Calculated properties

formula	symmetry	case	functional	remark	result
In2 O5 Zn2	P-3m1, No. 164	at the lattice parameters of Sc<sub>2</sub>Zn<sub>2</sub>O<sub>5</sub>	r²SCAN+rVV10	-	average electron effective mass 0.23 mₑ
C<sub>6</sub>H<sub>3</sub>F<sub>5</sub>O<sub>3</sub>Se	P-1, No. 2	at p = 0.5 GPa	rVV10	without LO-TO splitting	top zone-centre optical mode 3237 cm^-1